Computed values

A Zn atom (bonded to 4 O; 3.32 Å from the defect) at an O vacancy holding one H (charge -1; as H on metal; the missing O was bonded to 4 Zn; nearest metals Zn at 1.7 Å, Zn at 1.7 Å, Zn at 1.9 Å, Zn at 2.3 Å and Zn at 3.2 Å) in amorphous In-Zn mixed oxide with a molar In-to-Zn ratio of 1:2 was studied in r2SCAN (remark: not checked against measurements; a learned potential made the glass; it may ionize in a larger cell; metals trap two of the electrons, and in HSE06 such forms are almost never as stable as charge +1; without the cell's charged background, about 0.2 eV higher per unit of positive charge; with the core hole its sign may differ), where its Zn 1s BE shift (initial state only) vs. mean Zn BE of the defect-free film equals 0.05 eV and its defect-induced initial-state shift in the Zn 1s binding energy of the same atom equals -0.02 eV.

Within r2SCAN, a Zn atom (bonded to 3 O; to 4 O without the defect; 2.11 Å from the defect) at an O vacancy (charge 0; the missing O was bonded to 2 Ga and 1 Zn; nearest metals Ga at 1.5 Å, Ga at 1.5 Å, Zn at 2.1 Å, Zn at 3.0 Å and Zn at 3.4 Å) in amorphous Ga-Zn mixed oxide with a molar Ga-to-Zn ratio of 1:5 (remark: not checked against measurements; a learned potential made the glass; with the core hole its sign may differ) is found to have a Zn 1s BE shift (initial state only) vs. mean Zn BE of the defect-free film of 1.05 eV and a defect-induced initial-state shift in the Zn 1s binding energy of the same atom of 0.85 eV.